formula & space group & functional & remark & net moment [μB per atom] \\
\hline
Na$_{2}$MgGeO$_{4}$ & Pc & r²SCAN & - & 0.0 \\
ordered Ba$_{0.25}$Sr$_{0.75}$SiO$_{3}$ & C2 & r²SCAN & - & 0.0 \\
chromium metaphosphate (CrP$_{3}$O$_{9}$) & Cc & HSE & the magnetic order is undecided & 0.2 \\
CaMg$_{2}$Bi$_{2}$ & P$\bar{3}$m1 & r2SCAN+rVV10 & - & 0.0 \\
FeSb2 & Pnnm & r²SCAN & - & 0.0 \\
LaRhHg & P-62m & r²SCAN & - & 0.0 \\
arsenopyrite-type RuSbTe & P21/c & r2SCAN+rVV10 & - & 0.0 \\
Pr$_{4}$Ga$_{3}$Ge & Pmm2 & r²SCAN & 4f moments left out; the magnetic order is undecided & 0.1 \\
KBiP₂S₆ & P2₁, No. 4 & r2SCAN+rVV10 & - & 0.0 \\
CuAlTeS & I2$_{1}$2$_{1}$2$_{1}$ & r2SCAN+rVV10 & - & 0.0 \\
MgAl$_{2}$Se$_{4}$ & I$\bar{4}$ & r2SCAN+rVV10 & - & 0.0 \\
Pr$_{2}$Co$_{3}$OsSi$_{4}$ & P$\bar{4}$m2 & r²SCAN & 4f moments left out; the magnetic order is undecided & 0.0 \\
MgAuSb & F$\bar{4}$3m & r²SCAN & - & 0.0 \\
Sc$_{4}$SnS$_{2}$ & Cmcm & r²SCAN & - & 0.0 \\
Sr$_{2}$CuSi & P2$_{1}$/m & r²SCAN & the magnetic order is undecided & 0.1 \\
Mn$_{2}$FeSi & F$\bar{4}$3m & r²SCAN & - & 0.5 \\